Calculated properties

ZnCo3Ca2 [R-3m] / HSE06 (remark: doubtful; without LO-TO splitting) / top optical phonon: 218 cm-1